r2SCAN run on Ti3Sn [Pm-3m] finished: density of states at the Fermi energy = 0.929 states/eV per atom, avg. Fermi velocity vF = 2.105 10⁵ m/s